DFT results

When Ca3MgSe4 in Imm2 is calculated with LDA, the E_f is -1.74 eV/atom.
When Na2LiFe3O6 in C2/m is calculated with GGA-PBEsol (remark: doubtful), the E_f is -1.50 eV/atom.
We ran LDA on MgNiP in P4/nmm and found that its E_f is -0.57 eV/atom.
We ran r²SCAN on Al2Ni3As in R-3m and found that its E_f is -0.33 eV/atom.
When CuSiO3 (copper(II) metasilicate) in Pmma is calculated with GGA-PBEsol (remark: not the ground state; doubtful: it includes the strain energy of another functional's geometry), the E_f is -1.88 eV/atom.
We ran HSE on Sr2YAgS4 in P2/m (remark: doubtful: it includes the strain energy of another functional's geometry) and found that its E_f is -1.85 eV/atom.
We ran LDA on Zr3Rh6Fe2Co in C2/m (remark: not the ground state; doubtful: it includes the strain energy of another functional's geometry) and found that its E_f is -0.48 eV/atom.
We ran SOGGA on SnPbSi2O8 in P2/m and found that its E_f is -1.90 eV/atom.
When NbW in Pmm2 is calculated with HSE (remark: doubtful: it includes the strain energy of another functional's geometry), the E_f is 0.12 eV/atom.
When HfPdCu in P4/nmm is calculated with GGA-PBEsol, the E_f is -0.52 eV/atom.
When AlP (aluminium phosphide) in P-6m2 is calculated with GGA-PBEsol, the E_f is -0.17 eV/atom. As measured, AlP (cubic, F-43m) has a formation enthalpy of -164.4 kJ/mol (298 K).
When HfPtNi2 in P4/mmm is calculated with MS2 (remark: doubtful: it includes the strain energy of another functional's geometry), the E_f is -0.70 eV/atom.
When TaW7 in P4/mmm is calculated with MACE-MPA-0 (machine-learned potential), the E_f is -0.05 eV/atom.
When TaGe2 (tantalum digermanide) in Fddd is calculated with PET-OMat-S (machine-learned potential), the E_f is -0.23 eV/atom.
We ran GGA-PBEsol on Al4GeSb2Te in I-42m and found that its E_f is -0.13 eV/atom.
We ran GGA-PBEsol on MgCd2ZnTe4 in Cm and found that its E_f is -0.48 eV/atom.
We ran PET-MAD-S 1.6 (machine-learned potential) on BaSrZn2SiGa in P3m1 and found that its E_f is -0.45 eV/atom.
When Ga2NP in Pmm2 is calculated with GGA-PBEsol, the E_f is -0.31 eV/atom.
When Be2Cd3SSe4 in Imm2 is calculated with vdW-DF2, the E_f is -0.68 eV/atom.
We ran OFR2 on TaWAl2 in Pm and found that its E_f is -0.16 eV/atom.
When LiScAuAl in F-43m is calculated with LDA, the E_f is -0.73 eV/atom.
When SnCdS2 in R-3m is calculated with N12, the E_f is -0.37 eV/atom.
We ran HSE on MoAl3 in P4/mmm and found that its E_f is -0.05 eV/atom.
We ran r²SCAN on Cs2LaLuS4 in P-3m1 and found that its E_f is -2.13 eV/atom.
We ran LAK on Sc2SbAs in R-3m (remark: doubtful: it includes the strain energy of another functional's geometry) and found that its E_f is -1.14 eV/atom.
When In5NAs3Sb in R3m is calculated with BEEF-vdW, the E_f is 0.03 eV/atom.
We ran GGA-PBEsol on LiCu2Sb2 in I4/mmm and found that its E_f is -0.05 eV/atom.
When TiAlC2 in P4/mmm is calculated with RPA@r2SCAN, the E_f is -0.14 eV/atom.
When La2AgCu in P4/mmm is calculated with PET-OMat-S (machine-learned potential), the E_f is -0.20 eV/atom.
When HfZn in P4/nmm is calculated with LDA (remark: doubtful: it includes the strain energy of another functional's geometry), the E_f is -0.14 eV/atom.
When Pb3Bi2S6 in R-3m is calculated with SCAN+rVV10, the E_f is -0.50 eV/atom.
When AuInAg2 in P4/mmm is calculated with GGA-PBEsol, the E_f is -0.03 eV/atom.